Calculated properties

r²SCAN run on Mn₄FeCr₇N₁₂ [P4mm, tetragonal], neutral missing nitrogen atom, N-rich finished: E_form = 0.64 eV
HSE06 run on MgFe₅O₉ [P1̄, triclinic] finished: calculated E_g (direct) = 1.79 eV, crystal density = 4.94 g cm⁻³, energy above the convex hull of competing phases = 83 meV atom⁻¹
r²SCAN run on MnSc₃Zr₄N₈ [C222, orthorhombic] finished: formation energy per atom = -1.89 eV per atom
r²SCAN run on Ba17Hf18N36 [P4mm] (remark: the magnetic order is undecided) finished: magnetization M = 0.02 μB per atom
r2SCAN+rVV10 run on Hf₂CO₂ [P3̄m1, trigonal] finished: magnetization M = 0.00 μB per atom
r²SCAN run on LiBaSr₆Zn₂Ti₂N₉ [P4/nmm, tetragonal] finished: crystal density = 4.59 g cm⁻³, energy above the convex hull of competing phases = 73 meV atom⁻¹, cohesive energy per atom = 4.30 eV per atom, total DOS at the Fermi energy = 0.10 per eV per atom
r2SCAN+rVV10 run on K₃BiO [P2₁/m, monoclinic], (101̄) face (remark: perhaps lowered by a distortion) finished: specific surface energy = 0.33 J/m^2
HSE06 run on Ba₃Sc₂Te₂O₁₂ [Pn3̄m, cubic] finished: calculated band gap E_g = 4.47 eV
HSE06 run on Sr₃WO₆ [P2₁/c, monoclinic] finished: calculated E_g (direct) = 4.79 eV, calculated energy gap including spin-orbit interaction = 4.56 eV, crystal density = 6.13 g cm⁻³, energy above the convex hull of competing phases = -35 meV atom⁻¹
r²SCAN run on RuSi₂ [Cmce, orthorhombic] finished: formation energy per atom = -0.57 eV per atom; vs expt.: RuSi2 (phase not stated): formation enthalpy = -16 kcal/mol (298 K)
r²SCAN run on NbWO₄ [Pbcn, orthorhombic], (010) face finished: specific surface energy = 1.74 J/m^2
r²SCAN run on Ti2GeSe [Pmma], (001) surface (remark: on the Ge side of (001), next to Ti) finished: ΔE‡_diss(H₂*, r²SCAN) = 0.27 eV, TS energy for H₂ bond scission calculated with the r2SCAN meta-GGA = -0.05 eV
r²SCAN run on MoIrPt₂ [I4/mmm, tetragonal] finished: bulk modulus B_0 = 305 GPa
LDA run on Pd₅Se₄ [I4/m, tetragonal] finished: magnetization M = 0.00 μB per atom
PBEsol run on BaSe₃S₄ [P3, trigonal] finished: magnetization M = 0.00 μB per atom
r2SCAN+rVV10 run on Na₂SbAsTe₄ [P2/m, monoclinic] finished: crystal density = 5.26 g cm⁻³, energy above the convex hull of competing phases = 30 meV atom⁻¹, cohesive energy per atom = 2.73 eV per atom
r2SCAN+rVV10 run on Lu₅Ag₂Sb [I4/mcm, tetragonal] finished: modulus of rigidity = 27 GPa, tensile modulus = 72 GPa
r²SCAN run on Be₂GaPN₄ [Pmn2₁, orthorhombic] finished: crystal density = 4.23 g cm⁻³, energy above the convex hull of competing phases = -15 meV atom⁻¹, cohesive energy per atom = 5.18 eV per atom
r²SCAN run on La₂O₂(O₂) [C2/m, monoclinic], (111̄) face finished: ionisation energy = 4.98 eV
r²SCAN run on AcRhAsO [P4/nmm, tetragonal] finished: formation energy per atom = -2.13 eV per atom
r2SCAN+rVV10 run on K₄MgCl₆ [R3̄c, rhombohedral] finished: modulus of rigidity = 13 GPa, tensile modulus = 33 GPa
r²SCAN run on Cu₂NiGe [Pmmn, orthorhombic], (001) face, no spin finished: specific surface energy = 1.32 J/m^2
r²SCAN run on Ti₂Os₃Al [P3̄m1, trigonal], hydrogen interstitial finished: H binding energy (one added atom) = -0.09 eV, ΔV on adding one H atom = 3.2 Å³, change in total magnetic moment of the cell on adding one H atom = 0.00 μ_B
r²SCAN run on NbB₂ [C2/m, monoclinic], (001) face finished: WF = 6.43 eV; vs expt.: NbB2 (P6/mmm): work function = 4.07 eV (298 K)
r²SCAN run on Y2ThO4ClF [P-3m1], (01-12) surface (remark: perhaps lowered by a distortion) finished: specific surface energy = 0.56 J/m^2
RPBE run on Pd₄Cu₃Hg₈ [I4/mmm, tetragonal], (001) face, slab: large finished: RPBE adsorption energy of O = 2.18 eV, OOH adsorption energy (RPBE) = 3.97 eV, difference in adsorption energy (O minus OOH) calculated with the RPBE functional = -1.79 eV
r2SCAN+U run on GdFe₁₅InSi₁₅O₄₈ [P1, triclinic] finished: crystal density = 4.27 g cm⁻³, energy above the convex hull of competing phases = 20 meV atom⁻¹
r²SCAN run on CsF [P6₃/mmc, hexagonal] finished: bulk modulus B_0 = 26 GPa; vs expt.: CsF (rock-salt, Fm-3m): bulk modulus = 23.5 GPa
r²SCAN run on PbHg6As2S2F6 [P3m1] finished: average volume per atom = 25.9 A^3/atom
HSE06 run on Zn₅S₃F₄ [P4̄m2, tetragonal] finished: calculated band gap E_g = 3.81 eV
r2SCAN, for its lowest face run on BaCu₉Al₄ [I4/mcm, tetragonal] finished: surface energy γ = 1.24 J/m^2, WF = 2.91 eV
r²SCAN run on VNi₂Be [P4/mmm, tetragonal] finished: magnetization M = 0.00 μB per atom